Calculated properties

At the r2SCAN+rVV10 level, D8m V$_5$Si$_3$(100) grown on cubic MgSe$_2$(100) shows a shortest distance across of 2.40 Å and an interface dipole of -0.41 eV.
At the r2SCAN+rVV10 level, cubic MgPd(110) grown on orthorhombic P$_2$O$_5$(100) shows a shortest distance across of 2.18 Å and an interface dipole of 0.37 eV.